r2SCAN run on LaHfNi₁₀ (Pmmm) finished: volume magnetization μ0M = 0.24 T, spin polarization P at the Fermi energy = -51 %
r2SCAN run on Y₃SiSe₂ (Immm) finished: E_form = -1.75 eV/atom
r2SCAN run on Sc2CuGe (P21/m) finished: Ge quadrupolar coupling constant CQ (absolute value) = 11.7 MHz, max. NQR freq. (Ge) = 1.94 MHz
r2SCAN run on Sc₁₃Sn₂ (P-1) finished: ⟨q_Bader⟩(Sc) = 0.44 e, ⟨q_Bader⟩(Sn) = -2.42 e